Q: What does DFT-PBEsol give for KF(001) surface (space group Fm-3m) (t_film = 15.9 Å)?
A: The specific surface energy is 0.19 J m⁻².

Task: estimate the DFT-r2SCAN result for Sc4AlN5(010) surface (space group Immm) (t_film = 8.9 Å).
Answer: specific surface energy 1.25 J m⁻²

Q: What does DFT-PBEsol give for the (001) surface of MnP-type NiSi (space group Pnma) (11.0 Å film)?
A: The specific surface energy is 2.11 J m⁻².

Task: estimate the DFT-PBE result for the (100) surface of ScVGe2 (space group Pmn21) (3.7 Å film).
Answer: specific surface energy 1.28 J m⁻²

Task: estimate the PET-MAD-S 1.6 (machine-learned potential) result for HfTiC2(10-10) surface (space group R-3m) (t_film = 3.6 Å).
Answer: specific surface energy 3.16 J m⁻²

Q: What does PET-MAD-S 1.6 (machine-learned potential) give for WGeSi(110) surface (space group I4mm) (t_film = 7.0 Å)?
A: The specific surface energy is 1.82 J m⁻².

Task: estimate the RPBE result for orthorhombic AgAlO2(010) surface (t_film = 6.9 Å) (remark: doubtful: it includes the strain energy of another functional's geometry).
Answer: specific surface energy 1.19 J m⁻²

Q: What does MACE-MPA-0 (machine-learned potential) give for Al5As4Sb(100) surface (space group I-4m2) (t_film = 8.2 Å)?
A: The specific surface energy is 0.60 J m⁻².

Q: What does DFT-PBEsol give for Sn3Si2CGe4(100) surface (space group Imm2) (t_film = 8.0 Å)?
A: The specific surface energy is 0.90 J m⁻².

Task: estimate the DFT-PBE result for MgZnO2(110) surface (space group P4/mmm) (t_film = 10.5 Å) (remark: doubtful: it includes the strain energy of another functional's geometry).
Answer: specific surface energy 0.55 J m⁻²

Q: What does DFT-PBEsol give for the (010) surface of monoclinic HfO2 (space group P21/c) (7.7 Å film) (remark: doubtful: it includes the strain energy of another functional's geometry)?
A: The specific surface energy is 2.78 J m⁻².

Q: What does r²SCAN+D3(BJ)-ATM give for BaZnF4(010) surface (space group Cmc21) (t_film = 14.6 Å)?
A: The specific surface energy is 0.43 J m⁻².

Q: What does DFT (LDA) give for In2Ga2As3Sb(11-20) surface (space group R3m) (t_film = 10.6 Å) (remark: doubtful: it includes the strain energy of another functional's geometry)?
A: The specific surface energy is 0.63 J m⁻².

Q: What does PET-MAD-S 1.6+D3(BJ) (machine-learned potential) give for K2NaCl3(11-20) surface (space group P-3m1) (t_film = 8.6 Å)?
A: The specific surface energy is 0.38 J m⁻².

Q: What does DFT-r2SCAN give for V4GaS8(001) surface (space group F-43m) (t_film = 4.8 Å) (remark: doubtful: it includes the strain energy of another functional's geometry)?
A: The specific surface energy is 0.39 J m⁻².

Q: What does DFT-PBEsol give for Pt2AgZn(110) surface (space group P4/mmm) (t_film = 4.0 Å) (remark: doubtful: it includes the strain energy of another functional's geometry)?
A: The specific surface energy is 1.82 J m⁻².